Simulation summary

r2SCAN+rVV10 on rescaled r2SCAN geometries predicts that the V_Nb–B complex in Al3Nb (I4/mmm, tetragonal) (B coordinated by 4 Al and 1 Nb) (remark: not checked against measurements; a site further from the vacancy may bind it more) has a binding energy of interstitial B to the vacancy (positive if they attract, without zero-point energy) of -0.21 eV and a binding energy of interstitial B to the vacancy (positive if they attract, with zero-point energy from r2SCAN) of -0.17 eV.

r2SCAN+rVV10 on rescaled r2SCAN geometries predicts that one boron atom captured by a single vacancy in Ta (Im-3m, cubic) (B at a site neighboring 9 Ta) (remark: not checked against measurements) has a binding energy of interstitial B to the vacancy (positive if they attract, without zero-point energy) of 1.28 eV and a binding energy of interstitial B to the vacancy (positive if they attract, with zero-point energy from r2SCAN) of 1.36 eV.

RPBE on rescaled r2SCAN geometries gives the V_Si–B complex in TaSi2 (P6_222, hexagonal) (B coordinated by 7 Si and 5 Ta) (remark: not checked against measurements) a binding energy of interstitial B to the vacancy (positive if they attract, without zero-point energy) of 2.05 eV and a binding energy of interstitial B to the vacancy (positive if they attract, with zero-point energy from r2SCAN) of 2.10 eV.

PBEsol on rescaled r2SCAN geometries predicts that the V_P–B complex in MoP (P-6m2, hexagonal) (B at a site neighboring 6 Mo) (remark: not checked against measurements) has a binding energy of interstitial B to the vacancy (positive if they attract, without zero-point energy) of 4.28 eV and a binding energy of interstitial B to the vacancy (positive if they attract, with zero-point energy from r2SCAN) of 4.30 eV.